Simulation summary

At the rVV10 level, Lu2CCl2 [R-3m] (remark: doubtful: it relaxed to a cell whose proportions differ from the given one's by over 8%) shows a volume of 20.5 Å³/atom.
According to r2SCAN+rVV10, Br₆Cu₂Te [R3̄] has a volume of 27.7 Å³/atom.
At the HSE06 level, CuHfMoZr [F4̄3m] shows an energy of formation of -0.03 eV/atom.
According to HSE06, Cd₃MgS₆Zn₂ [P3m1] has a calculated band gap of 2.57 eV.